Simulation summary

With r²SCAN, we obtain for TiTaCd2 (space group P4/mmm) a magnetization M of 0.28 μB/atom.

With PBEsol, we obtain for BaSrHf2O6 (space group R3) (at 5 GPa) an atomic volume of 14.5 Å3/atom.